Computed values

Within r2SCAN, Sr3ThHf2N6 in C2/m is found to have a formation energy of -1.5 eV atom⁻¹.

Within r2SCAN, Dy2Sn2O7 in Fd-3m (remark: 4f moments left out) is found to have a magnetization M of 0.0 Bohr magnetons per atom.

a (10-14)-oriented TiVN2 surface in R-3m (slab: large) was studied in the study of adsorption in BEEF-vdW (on RPBE's structures), where its σ_BEEF-vdW(ΔE_ads(H)) equals 0.10 eV.

Lu3InO6 in Ia-3 was studied in r2SCAN, where its ρ equals 8.90 g/cm³, its signed distance to the hull of all other phases (positive above) equals 19 meV/atom and its atomization energy per atom equals 6.58 eV atom⁻¹.